Within WC, orthorhombic BaMgZnGa2 intermetallic (space group F222) is found to have a D(E) averaged from about 0.4 eV below to about 0.4 eV above E_F of 0.503 states/eV per atom.
orthorhombic Ni5In intermetallic (space group Cmmm) was studied in HSE06 hybrid DFT (remark: doubtful: it relaxed to a cell whose proportions differ from the given one's by over 8%), where its net magnetic moment μ equals 0.6 Bohr magnetons per atom.
cubic tin(IV) sulfide (space group Fd-3m) (+1.8% shear, axes [001] and [110]) was studied in HSE06 hybrid DFT, where its calculated band gap equals 2.0 eV. As measured, unstrained SnS2 (P-3m1) has a band gap of 2.2 eV (298 K, direct).
tetragonal ZnCuAgSiTe4 (space group I-4) was studied in DFT (PBEsol), where its formation energy per atom equals -0.1 eV/atom.